Calculated properties

## Cu2ZnSnS4 in I-4, no. 82, Mo on the Zn site (Mo_Zn), 1/4 substitution
DFT (r2SCAN) results
remark: doubtful: a missing or small moment may come from starting with too little spin, or none
net spin moment of the cell: 0.000 μB
largest spin moment on one atom: 0.000 μB

## LaZrPd2, (110)-oriented film, approximately 7 Å thick, indexed in the ordered unit cell, with Lu on the outermost La sites
SCAN+rVV10 results
work function: 3.70 eV

## tilasite (CaMgAsO4F)
GAM results
computed widest gap near the Fermi level: 4.519 eV
computed gap between filled and empty levels: 4.519 eV

## Ti2CO in P4/mmm, no. 123
DFT (r2SCAN) results
volume: 9.9 Å³ per atom

## SrPtZn in P63/mmc, no. 194, Mg on the Zn site (Mg_Zn), 1/8 substitution
hybrid DFT (HSE06) results
remark: doubtful
density of states within about 0.4 eV of the Fermi level: 0.288 states/eV per atom

## Ta2MnFe in P4/mmm
PBEsol+SOC results
magnetic moment: 0.20 μB per atom

## TiV2NiSi2 in R-3m, no. 166, (11-20) surface, thickness t = 7.4 Å
DFT-PBEsol results
work function: 4.09 eV

## VPt4Pd2 in C2/m, (110) surface, 3.5 Å film
rev-vdW-DF2 results
work function: 5.12 eV